First-principles data

- MgNiO2 [Pmmm, #47]: N12 heat of formation -1.68 eV/atom
- LaVO4 [P2/c, #13], keeping the LaTaO4 lattice: HSE06+BSE (remark: doubtful) E_B of the lowest-lying direct exciton 1.137 eV